First-principles data

- monoclinic Al2GaP3 (space group Cc), Al_Ga, defect formation energy minimized over growth conditions: r2SCAN with HSE06 band edges formation energy ΔEf with the Fermi level at the center of the bandgap -0.01 eV
- tetragonal ordered Mg0.25Cd0.75Te (space group I-42m), V_Cd, Wyckoff position 4d (0, 0.5, 0.25), growth conditions most favorable for the defect: r2SCAN+rVV10 with HSE06 band edges (remark: further charges may be stable) formation energy ΔEf with the Fermi level at the center of the bandgap 1.33 eV
- LiBeN (space group P21/c), Cu on Be's site, in the growth that favours it most: r2SCAN with HSE06 band edges formation energy ΔEf with the Fermi level at the center of the bandgap 2.40 eV
- HgZn2Te3 (space group Cc), Zn vacancy, site 4a at 0.0 0.25 0.5, in the growth that favours it most: r2SCAN+rVV10 with HSE06 band edges formation energy ΔEf with the Fermi level at the center of the bandgap 0.46 eV